First-principles data

single Ir adatom on the Au(100) surface; r2SCAN+rVV10 (remark: functionals disagree on its spin); distance to the nearest Au atom (at the easiest hop's saddle) 2.53 Å; height above the clean surface's outermost atom (at the easiest hop's saddle) 1.89 Å; Bader charge (at the easiest hop's saddle) 0.06 e; magnitude of its Hirshfeld spin moment (at the easiest hop's saddle) 1.92 μB